Computed values

## gallium zinc oxide (amorphous, 1 Ga per 5 Zn), Zn atom (neighbours O at 1.96, 1.97 and 2.22 Å; nearest metal Zn at 2.60 Å; 2.19 Å from the defect) with the most spin in its sphere at an O vacancy holding one H (charge 0; as H on metal; the missing O was bonded to 4 Zn; nearest metals Zn at 1.9 Å, Zn at 1.9 Å, Zn at 2.2 Å, Zn at 2.7 Å and Zn at 2.9 Å)
r2SCAN results
remark: not checked against measurements; a learned potential made the glass; it may ionize in a larger cell; the isotropic part lacks core polarization; this form is never the stable one in HSE06
isotropic part of the ⁶⁷Zn hyperfine interaction: 338 MHz
⁶⁷Zn hyperfine tensor eigenvalue closest to zero: 327 MHz
principal value of A(⁶⁷Zn) with the second-largest magnitude: 331 MHz
largest-magnitude principal component of the zinc-67 hyperfine interaction: 356 MHz

## gallium zinc oxide (amorphous, 2 Ga per 1 Zn), Zn atom (neighbours O at 1.89, 2.00, 2.00 and 2.11 Å; nearest metal Ga at 3.11 Å; 5.13 Å from the defect) at an O vacancy holding one H (charge 0; as H on metal; the missing O was bonded to 3 Ga; nearest metals Ga at 2.2 Å, Ga at 2.3 Å, Ga at 2.4 Å, Ga at 2.7 Å and Zn at 3.0 Å)
LAK on r2SCAN geometries results
remark: not checked against measurements; a learned potential made the glass; the isotropic part lacks core polarization; this form is never the stable one in HSE06
isotropic part of the ⁶⁷Zn hyperfine interaction: 16.4 MHz
⁶⁷Zn hyperfine tensor eigenvalue closest to zero: 16.0 MHz
principal value of A(⁶⁷Zn) with the second-largest magnitude: 16.3 MHz
largest-magnitude principal component of the zinc-67 hyperfine interaction: 16.9 MHz

## a-In–Ga–Zn–O with cation ratio In:Ga:Zn = 2:1:3, Zn atom (neighbours O at 1.88 and 1.94 Å; H at 1.66 Å; nearest metal Zn at 2.87 Å; 1.66 Å from the defect) at an O vacancy with one H 3.0 Å away (charge 0; as H on metal; the missing O was bonded to 2 In and 2 Zn; the metals nearest to the vacant site are In at 1.8 Å, Zn at 2.1 Å, Zn at 2.1 Å, Zn at 2.5 Å and Zn at 3.4 Å)
LAK on r2SCAN geometries results
remark: not checked against measurements; a learned potential made the glass; the structure isn't a minimum in HSE06; the isotropic part lacks core polarization; this form is never the stable one in HSE06
isotropic part of the ⁶⁷Zn hyperfine interaction: 46.3 MHz
⁶⁷Zn hyperfine tensor eigenvalue closest to zero: 38.8 MHz
principal value of A(⁶⁷Zn) with the second-largest magnitude: 42.1 MHz
largest-magnitude principal component of the zinc-67 hyperfine interaction: 57.9 MHz

## a-In–Ga–Zn–O with cation ratio In:Ga:Zn = 3:1:1, Zn atom (neighbours O at 1.93, 2.06, 2.07 and 2.08 Å; nearest metal In at 3.06 Å; 3.12 Å from the defect) at an O vacancy holding one H (charge 0; as H on metal; the missing O was bonded to 2 In and 2 Zn; nearest metals Zn at 1.9 Å, In at 2.3 Å, In at 2.3 Å, Zn at 2.5 Å and Zn at 3.1 Å)
HSE06 on r2SCAN geometries results
remark: not checked against measurements; a learned potential made the glass; it may ionize in a larger cell; the isotropic part lacks core polarization; this form is never the stable one in HSE06
isotropic part of the ⁶⁷Zn hyperfine interaction: 82.0 MHz
⁶⁷Zn hyperfine tensor eigenvalue closest to zero: 78.0 MHz
principal value of A(⁶⁷Zn) with the second-largest magnitude: 79.5 MHz
largest-magnitude principal component of the zinc-67 hyperfine interaction: 88.6 MHz